{"formula": "TiSi2", "sg": "Fddd", "case": "randomly placed Ge atoms on Si sites, 2.9 per 100 lattice sites, or 4% of the Si sites", "xc": "DFT (PBEsol)", "minimum Ge–Ge nearest-neighbor distance [Å]": 2.61, "shortest Ge–Ti distance [Å]": 2.55, "shortest Ge–Si distance [Å]": 2.53, "minimum Ti–Ti nearest-neighbor distance [Å]": 3.15, "shortest Ti–Si distance [Å]": 2.52, "minimum Si–Si nearest-neighbor distance [Å]": 2.48}